First-principles data

GaN, Be_Ga-Fe_Ga complex, charge 0, spin 3, about C1 symmetry, nucleus: Ga with 4 N at 1.95 Å, 3.17 Å from the atom with the most spin / HSE06 (remark: a state with opposed spins is lower; not HSE06's ground state; the isotropic part lacks core polarization) / isotropic hyperfine parameter a(⁶⁹Ga) 5.33 MHz / Ga-69 dipolar hyperfine constant A_dip (A∥ = A_iso + 2A_dip) 0.84 MHz